Computed values

- 2H-chromium diselenide: r²SCAN+rVV10 mean Bader charge on chromium atoms 1.13 e, mean Bader charge on selenium atoms -0.57 e